DFT results

Bi3La2Y in Immm, orthorhombic by r²SCAN+rVV10 -> optical reflectivity R at 450 nm 41 %, optical reflectivity R at 550 nm 39 %, optical reflectivity R at 633 nm 39 %, optical reflectivity R at 650 nm 38 %